Computed values

crystal, method, remark, "ETS − EIS, with the adsorbed reactant as initial state [eV]"
the reaction Ir(CH3C(O)CHC(CH2)O)(C2H4)2* → Ir(C2H4)2* + CH3C(O)CHC(CH2)O* on Ir(100), r2SCAN+rVV10//rev-vdW-DF2, "the same calculation in rev-vdW-DF2 missed its lab check; a bond is so stretched that an adsorbate may be little more than its pieces; the barrier may be too low, as DFT didn't follow the whole path", 0.16